DFT results

According to ωB97M-V without VV10//ωB97X-D3(BJ), gaseous BrF4 (name: bromine tetrafluoride) has a net dipole moment of 1.10 D.